Computed values

ωB97X-D3(BJ) gives gaseous ClO⁺ (triplet, cation of: chlorine monoxide) a net atomic charge of oxygen in the Hirshfeld scheme of 0.22 e, a net atomic charge of chlorine in the Hirshfeld scheme of 0.78 e, a net Hirshfeld spin population at the O site of 1.08 and a net Hirshfeld spin population at the Cl site of 0.92.
ωB97X-D3(BJ) predicts that gaseous HOI (name: hypoiodous acid) has a net atomic charge of oxygen in the Hirshfeld scheme of -0.28 e, a net atomic charge of hydrogen in the Hirshfeld scheme of 0.17 e and a net atomic charge of iodine in the Hirshfeld scheme of 0.10 e.
ωB97X-D3(BJ) predicts that gaseous OF2⁺ (doublet, cation of: oxygen difluoride) has a net atomic charge of oxygen in the Hirshfeld scheme of 0.46 e, a Hirshfeld charge per F atom of 0.27 e, a net Hirshfeld spin population at the O site of 0.60 and a Hirshfeld spin population on each F atom of 0.20.
ωB97X-D3(BJ) predicts that gaseous IO⁻ (singlet, anion of: iodine monoxide) has a net atomic charge of oxygen in the Hirshfeld scheme of -0.63 e and a net atomic charge of iodine in the Hirshfeld scheme of -0.37 e.